First-principles data

Bi3SbTe6 (Pm), 2D sheet, 1L by r2SCAN+D3(BJ) -> cleavage energy 0.32 J/m^2
In3NP2 (P3m1), (11-20) surface, 7.9 Å film by PBEsol -> ionization potential 5.25 eV
Ge2P2Te (P-3m1) by LDA -> mean atomic volume 22.0 Å³ per atom
1T-PtTe2, (11-20) surface, film thickness 8.1 Å by PBEsol (remark: doubtful) -> average DOS within approximately ±0.2 eV of the Fermi level 0.664 states/eV per atom